Computed values

PBE0 run on monoclinic ordered Hf0.5Zr0.5O2 in Pc, Ti-Y pair (Ti_Hf–Y_Hf), an ordered alloy (remark: the host may rearrange around Ti_Hf–Y_Hf(+1)) finished: Eb (positive if bound) for Ti_Hf^{+1} + Y_Hf^{0} → (Ti_Hf-Y_Hf)^{+1} = 0.34 eV
DFT-HSE06 run on rutile germanium dioxide in P42/mnm, O-site N (remark: the host may rearrange around N_O(+4)) finished: total magnetic moment in charge state +4 = 1 μB
DFT-r2SCAN run on orthorhombic LaPS in Pnma, (100)-oriented surface, top layer P, then LaS finished: half the trace of the surface stress tensor (tensile positive) = 0.6 N/m
r2SCAN+rVV10 run on tetragonal Ba2Pd3AuSb4 in P-4m2, (112)-oriented surface, top layer PdSb, then Ba2PdAuSb2 finished: half the trace of the surface stress tensor (tensile positive) = 0.2 N/m